Al6Cu2CoIr in P3m1, no. 156, +4.5% shear strain between [0001] and [1-100]; PBEsol+DMFT; largest lasting moment of a d shell in the paramagnet: 0.089 μB; largest instantaneous moment of a d shell: 1.304 μB; mass enhancement of the quasiparticles: 1.087
PdSnSe$_{3}$ in C2/m, #12; rev-vdW-DF2; volume: 26 Å³/atom
Y$_{2}$C$_{3}$N$_{6}$ in C2/m, #12; vdW-DF3-opt1; electron effective mass: 0.79 m_e
PtNi$_{7}$ in P$\bar{6}$m2, #187; EAM (force field); shear modulus (Hill average): 72.74 GPa; Young's modulus (Hill average): 193.1 GPa; elastic constant C11: 314.8 GPa; elastic constant C12: 163.8 GPa; elastic constant C13: 110.1 GPa; elastic constant C33: 288.8 GPa
AgCd$_{2}$GaO$_{4}$ in Aem2, #39; MACE-MPA-0 (machine-learned potential); formation energy: -1.2 eV/atom
RbKCdO$_{2}$ in I4mm, #107, +3% (001) biaxial strain; revTPSS; energy relative to the unstrained cell: 4.146 meV/atom; mean in-plane stress, positive in tension: 1.004 GPa
Sn$_{2}$CdO$_{2}$I$_{2}$ in C2/m, #12; vdW-DF3-opt2; calculated smallest direct gap: 1.768 eV
Ga$_{6}$P$_{4}$SbAs in C222, #21; GFN1-xTB (tight binding); elastic Debye temperature: 314.5 K
Ca$_{3}$Ag$_{4}$In$_{2}$ in C2/m, #12, ε_[100] = +1.2%, uniaxial; r2SCAN meta-GGA; volume: 25 Å³/atom
Ba$_{4}$TiRuO$_{8}$ in Cmmm, #65; rSCAN; magnetic moment: 0.1 μB/atom
Ru$_{2}$CoAl in P4/mmm, #123; DFT-LDA; density of states within about 0.2 eV of the Fermi level: 1.233 states/eV per atom; mean Fermi velocity: 2.552 10⁵ m/s; spin polarisation near the Fermi level: -44.01 %; largest spin moment on one atom: 1.264 μB
Sr4AuZn3 in Pmm2, -1% biaxial strain in the (001) plane; HISS+SOC; calculated band gap: 0.0 eV
FePt$_{6}$Ag in P4/mmm, #123; r2SCAN-L; calculated band gap: 0.0 eV
O$_{2}$IF in Cc, #9; rev-vdW-DF2 (remark: doubtful: two programs disagree under rev-vdW-DF2); volume: 16 Å³/atom
cubic SrTiO3 in Pm-3m, +1.5% shear strain between [001] and [110]; PET-OMAD-S+D3(BJ) (machine-learned potential); energy relative to the unstrained cell: 0.947 meV/atom; shear stress: 1.738 GPa
TiNiCo$_{2}$ in P4/mmm, #123, under 7.5 GPa; AM05; density of states within about 0.2 eV of the Fermi level: 1.030 states/eV per atom; mean Fermi velocity: 2.303 10⁵ m/s; spin polarisation near the Fermi level: -33.42 %; largest spin moment on one atom: 0.791 μB
Ag$_{3}$PTe$_{4}$ in P$\bar{4}$3m, #215; DFT-LDA; calculated band gap: 0.0 eV
ZnCdMnNbO6 in P1, no spin; HISS; volume: 11 Å³/atom
Nb$_{10}$Ga$_{7}$ in P$\bar{3}$1m, #162; PET-MAD-S 1.6 (machine-learned potential); formation energy: -0.4 eV/atom
Mg$_{3}$Zn$_{2}$CdS$_{3}$Se$_{3}$ in Cm, #8; AK13; calculated smallest direct gap: 3.361 eV
MgO$_{10}$ in P4/mmm, #123; r2SCAN+D3(BJ); formation energy: 0.0 eV/atom
Sc4IrCu3 in P4/mmm; DFT (PBEsol); calculated band gap: 0.0 eV
GaAl$_{3}$P$_{2}$Sb$_{2}$ in Amm2, #38, ε_[001] = -2%, uniaxial; HSE06 hybrid DFT; longest distance from P to its first shell of neighbours: 2.434 Å; mean transverse strain: 0.648 %
KNaCdSnS4 in I-4; HSE06 hybrid DFT; calculated band gap: 3.1 eV